Simulation summary

[rev-vdW-DF2] HgGeSe (P3m1): wavenumber of the lowest-lying optical phonon at the Brillouin zone centre (negative if imaginary) = 55.24 cm⁻¹, 589 nm reflectivity = 50.13 %, index of refraction at 589 nm = 4.654, extinction coefficient at 589 nm = 2.315, index of refraction at 193 nm = 0.709, extinction coefficient at 193 nm = 1.782
[PBEsol] Na3CaYSe4 (P-43m): C44 = 9.07 GPa, Poisson's ratio νH in the Hill approximation = 0.380, longitudinal sound velocity vl (polycrystalline) = 3.923 km s⁻¹, transverse acoustic velocity vT in polycrystalline form = 1.726 km s⁻¹, elastic Debye temperature θD = 186.2 K